Calculated properties

formula	space group	system	theory	remark	result
uncoated TiN(100) substrate	-	ordered monolayer of the thiol C4H10S (R-SH → RS* + ½ H2, R = butyl), surface density 3.2 molecules per nm², 2 in each cell	rev-vdW-DF2	this kind of calculation missed its lab check; such tilts were far too large	mean tilt of the tails from the surface normal 58.5 degrees
amorphous In-Ga-Zn oxide (In:Ga:Zn = 2:1:1)	-	H atom (neighbours Zn at 1.66 Å (which has 3 O), In at 1.82 Å (4 O); nearest O at 2.37 and 2.72 Å) at an O vacancy holding one H (charge -1; as H on metal; the missing O was bonded to 3 In and 1 Zn; nearest metals Ga at 1.6 Å, In at 1.7 Å, In at 2.4 Å, Zn at 3.0 Å and In at 3.6 Å)	r²SCAN	such values missed their lab check, which had only other elements; a learned potential made the glass; metals trap two of the electrons, and in HSE06 such forms are almost never as stable as charge +1	quadrupole coupling C_Q of ²H 0.063 MHz; field-gradient asymmetry η 0.44
gas-phase electron-impact dissociative ionization e + SO(OH)2 → SO2(OH)⁺ + H + 2e	-	parent molecule: sulfurous acid	ωB97M-V//ωB97X-D3(BJ)	not checked against measurements	thermochemical threshold energy at 0 K 13.35 eV
HfO2/SiO2 bilayer on (110) silicon	-	O atom (bonded to 3 Hf at 2.08 to 2.21 Å; 0.8 Å into the amorphous HfO2 from the SiO2/HfO2 interface nearest the channel's lower face) in a stack	HSE06 ΔSCF	atoms' shifts narrowly missed their lab check; one small model of the interface; includes this model's interface dipole	core-level O 1s binding-energy shift (relative to the mean line inside the amorphous SiO2 on the channel's upper face) -1.47 eV
Al (aluminum)	#225	W replacing Al at the peak of the γ-surface path for a 1/6[11-2] displacement on (111)	RPBE on r2SCAN geometries	not checked against measurements; the reference site may not be converged	segregation energy (on the site nearest the fault plane, negative if bound) 0.194 eV; segregation energy (on the lowest site near the fault, negative if bound) -0.011 eV
amorphous indium gallium zinc oxide with an atomic ratio of In:Ga:Zn = 2:1:2	-	Zn atom (bonded to 4 O; 2.38 Å from the defect) at interstitial H (charge +1; as a hydroxyl; nearest metals Zn at 2.4 Å, Zn at 2.5 Å, In at 2.8 Å, Ga at 3.0 Å and In at 3.1 Å)	r²SCAN	such values missed their lab check; a learned potential made the glass	quadrupole coupling C_Q of ⁶⁷Zn -19.7 MHz; field-gradient asymmetry η 0.63
gas-phase reaction SiBr2(CH3)2 → SiBr2CH3 + CH3	-	-	a collision-limit estimate on CCSD(T)//PBE0-D3(BJ) with Lindemann falloff	not checked against measurements	log10 of an upper bound on the rate constant in s⁻¹ (300 °C, in 100 Pa of N2) -15.9
aqueous-phase scission of the silicon–oxygen bond in Si(OH)F2-OSiH3 (a molecular model for SiO2) by the HF2⁻ ion	-	2 extra explicit H2O, [etchant] = 1 M, associative pathway	r2SCAN-D4/SMD//B3LYP-D4	this method missed its lab check	Gibbs energy of the reactant complex relative to the separated reactants (25 °C) 5.8 kJ/mol; Gibbs energy of the first transition state relative to the separated reactants (Si-F forms, 25 °C) 14.8 kJ/mol; Gibbs energy of the first intermediate relative to the separated reactants (adduct, 25 °C) -8.5 kJ/mol; Gibbs energy of the second transition state relative to the separated reactants (Si-F forms and 3 H transfers, 25 °C) 20.1 kJ/mol; Gibbs energy of the second intermediate relative to the separated reactants (adduct, 25 °C) -26.6 kJ/mol; Gibbs energy of the third transition state relative to the separated reactants (3 H transfers, 25 °C) 1.0 kJ/mol
Hf0.5Zr0.5O2:Al,Ga (P21/c monoclinic), Al on 6.25% and Ga on 6.25% of cation sites, compensating vacancies on 3.12% of O sites	-	fully relaxed, single Hf14Zr14Al2Ga2O62 SQS	LDA	not checked against measurements	mean optical permittivity 4.95
(30-31) twin boundary in TaN of WC structure type	-	-	r²SCAN	not checked against measurements	work of separation to the crystal's plain, relaxed faces 3.74 J/m²; work of cleaving the perfect crystal on the boundary's planes 6.25 J/m²
GaAs (F-43m) with Se on 1.56% of the As sites (3.4×10²⁰ cm⁻³)	-	periodic array of neutral dopants, at the undoped r2SCAN lattice, no spin-orbit coupling	LAK on r2SCAN geometries	the same calculation in HSE06 missed its lab check	calculated change in the band gap on doping (between the host-like band edges) -0.048 eV
wurtzite AlN with Mg on 8.33% of the cation sites and Ta on 4.17% of the cation sites	-	stress-free, one quasi-random Al42Mg4Ta2N48 cell, uniform polarization reversal through the layered hexagonal structure	r²SCAN	the same calculation in r2SCAN+rVV10 missed its lab check; real films switch at far lower fields	intrinsic coercive field from the path's steepest slope (forward) 24.8 MV/cm; intrinsic coercive field from the path's steepest slope (backward) 25.3 MV/cm
AlHI* → AlH* + I* step on the Al-terminated γ-TiAl(110) slab	-	-	harmonic transition-state theory on rev-vdW-DF2	this method missed its lab check on barriers	log10 of the forward rate constant in s⁻¹ (200 °C) 11.5; log10 of the forward rate constant in s⁻¹ (300 °C) 11.7; log10 of the forward rate constant in s⁻¹ (400 °C) 11.9; log10 of the backward rate constant in s⁻¹ (300 °C, per site at unit coverages) 11.6
SiMe3Cl adsorbed on hydroxylated hexagonal La2O3(0001), with 10.0 OH per nm²	-	coverage 0.83 per nm², reacted: split into SiC3H9 (on O) and Cl (on La), 1 Si-Cl bond opened	ωB97M-V//r2SCAN+rVV10	not checked against measurements; one of several forms of this termination; the surface is metastable, as it has a lower form; other products may be lower	reactive adsorption energy from the gas (negative if exothermic) -2.43 eV
reaction CH2FCl(g) → CHFCl(g) + H(g)	-	-	ωB97M-V//ωB97X-D3(BJ)	not checked against measurements	bond dissociation energy at 0 K 4.18 eV
SiH4(ads) on clean Ir(111)	-	coverage 0.98 per nm², reacted: split into SiH (on Ir) and 3 × H (on Ir), 3 Si-H bonds opened	r2SCAN+rVV10	-	net Bader charge on the adsorbate's original atoms 1.27 e; work function change on adsorption -0.62 eV